Q: What does HSE06 on r2SCAN geometries give for an O atom (bonded to 2 Ga and 1 Zn; to 1 In, 2 Ga and 1 Zn without the defect; 3.25 Å from the defect) at an O vacancy holding two H (charge +2; as one H on metal and a hydroxyl; the missing O was bonded to 2 Ga and 1 Zn; nearest metals Ga at 1.8 Å, Ga at 1.9 Å, Zn at 2.5 Å, Zn at 3.9 Å and Ga at 3.9 Å) in amorphous InGaZnO4 (a-InGaZnO4) (remark: such values missed their lab check; a learned potential made the glass)?
A: The ¹⁷O C_Q is 3.84 MHz.